Simulation summary

compound & space group & case & method & remark & result \\
\hline
amorphous Y$_2$O$_3$ network & - & reaction Y-O + NH3 → Y-NH2 + H-O of one molecule with one Y-O bond, representative Y–O bond of 2.44 Å, attacked Y 6-coordinated by O, leaving O bonded to 4 Y at 100°, 106° and 142° to the bond, product state & r2SCAN+rVV10 & a learned potential made the glass; other bonds change too; the attacked bond doesn't fully break & distance from the attacked Y to the leaving O 2.63 Å; distance from the attacked Y to the molecule's N 2.54 Å; distance from the molecule's N to the transferred H 3.00 Å; distance from the leaving O to the transferred H 1.00 Å \\
baddeleyite (ZrO$_2$) & - & Ti$_\text{Zr}$ defect, charge -1, spin 1/2, about C1 symmetry, nucleus: Ti with 7 O at 2.03 to 2.34 Å, part of the defect and with the most spin & DD-PBE0 on HSE06 geometries & not checked against measurements & quadrupole coupling eQVzz/h of ⁴⁷Ti 62.4 MHz \\
V_O–H complex near the m-HfO$_2$(001)/a-SiO$_2$ interface & - & m-HfO$_2$ side of interface 2, defect-interface separation 0.5 Å & hybrid DFT (HSE06) & one site in one model; the passivant doesn't stay bonded at the defect; its depth differs with its charge; this method missed its lab check & isotropic Si-29 hyperfine coupling of the atom with the most spin (charge state +2) -1381.1 MHz \\
fluorinated α-Al2O3(0001), with 5.1 terminal F and 5.1 bridging F per nm² & - & etch step *AlF2 + *O + HF(g) + HF(g) → *AlF2-F + *O-H + HF(g) (HF splitting its H-F bond over AlF2 and O, with a second HF as the proton's relay), 1.37 nm² cell & HSE06-D3(BJ)//r2SCAN+rVV10 & not checked against measurements; a barrierless path may exist; a higher saddle may lie on the way; the molecule first splits at other atoms; the saddle covers only a later part of the step & activation barrier (from the adsorbed state) 0.77 eV; transition-state energy (relative to the separated reactants) -0.62 eV \\
Ni3Si & Pm-3m & Be on Ni's site, rich limits set by the pure elements or spontaneous vacancies, ignoring other compounds & DFT (r2SCAN) & not checked against measurements & solution energy (Ni-rich, Be from bulk Be) -0.28 eV; solution energy (Si-rich, Be from bulk Be) -0.86 eV \\
reaction IrCp(CO)2* → Ir(CO)2* + (Cp)* on Ir(111) precovered with 5.6 NH per nm² & - & 1.61 nm² of surface per periodic cell & rev-vdW-DF2 & this method missed its lab check on clean surfaces' barriers; the layer has a lower arrangement that the search missed; the barrier may be too high, as the path starts above the reactants' lowest state; counts from the reactant's rearranged layer; the top may be too high, as its layer is in a higher form than the reactant's; the search may have missed a lower arrangement of the layer; no saddle was found on the path; it binds differently on the clean surface & energy of the proposed path's top less that on the clean surface, both relative to the gas 3.32 eV \\
the reaction (CH3)2NNH2* → CH3N(CH2)NH2* + H* on Mo(110) precovered with 1.1 PhMe per nm² & - & 1.75 nm² cell & optB88-vdW//rev-vdW-DF2 & the same calculation in rev-vdW-DF2 missed its lab check on clean surfaces' barriers & activation barrier from the adsorbed reactant 0.53 eV \\
O vacancy in the near-interface region of SiO$_2$ on polar-face 4H-SiC & - & 3.5 Å into the amorphous SiO2 from interface 1, the Si face, (0001), of 4H-SiC against SiO2, total charge 0, reaction: Si-Si + NH3 → Si-NH2 + H-Si & r2SCAN + transition-state theory with a kT/h prefactor & one path at one site in one model; the bonds that change differ from those named; more than one step, with one saddle converged; not checked against measurements & log10 of the zero-point-corrected forward rate per second (at 125 °C) -34.7; log10 of the zero-point-corrected forward rate per second (at 400 °C) -15.0; log10 of the zero-point-corrected reverse rate per second (at 125 °C) -41.3; log10 of the zero-point-corrected reverse rate per second (at 400 °C) -18.9 \\
4H-SiC & - & (Mg$_\text{Si}$–O$_\text{C}$) defect complex, 4H polytype, charge -1, spin 1/2, on the hexagonal site of C and the quasi-cubic site of Si, about Cs symmetry, nucleus: C with 4 Si at 1.88 to 1.89 Å, 4.45 Å from the atom with the most spin, mean of 2 alike & r2SCAN on HSE06 geometries & in a test radical the isotropic part was over 25% off the all-electron value & isotropic ¹³C hyperfine coupling a 24.6 MHz; axial ¹³C hyperfine coupling b (A∥ = a + 2b) 1.71 MHz \\
the reaction HN(CH3)2* → N(CH3)2* + H* on Al/Ru-terminated RuAl(110) & - & - & harmonic transition-state theory on optB88-vdW//rev-vdW-DF2 & the same calculation in rev-vdW-DF2 missed its lab check on barriers & log10 of the forward rate constant in s⁻¹ (200 °C) 4.0; log10 of the forward rate constant in s⁻¹ (300 °C) 5.7; log10 of the forward rate constant in s⁻¹ (400 °C) 6.9; log10 of the backward rate constant in s⁻¹ (300 °C, per site at unit coverages) 4.8; log10 of the reaction probability per collision from the gas (300 °C) -0.7 \\
wurtzite AlN & No. 186 & (Hf$_\text{Al}$–H$_\text{i}$) defect complex, charge -1, spin 1/2, about C1 symmetry, nucleus: N with 4 Al at 1.86 to 1.91 Å, 3.62 Å from the atom with the most spin & hybrid DFT (HSE06) & - & net p spin on the atom (in its PAW sphere) 0.021 electrons \\
a-GaZnO (Ga:Zn = 5:1) & - & O atom (neighbours Ga at 1.82 Å (which has 4 O), Ga at 1.96 Å (4 O), Zn at 2.07 Å (6 O)), quenched structure 6, no defects, broadening of 1 eV, energy axis shifted so the ZnO peak matches experiment & r2SCAN with half a core hole & such values missed their lab check; a learned potential made the glass & onset of the O K-edge absorption (where the cross-section reaches 0.25 Mb) 532.02 eV; centroid of the O K-edge absorption (over 528 to 548 eV) 538.94 eV; peak energy of the O K-edge absorption (1st of 2 peaks) 534.5 eV; peak energy of the O K-edge absorption (2nd of 2 peaks) 541.4 eV \\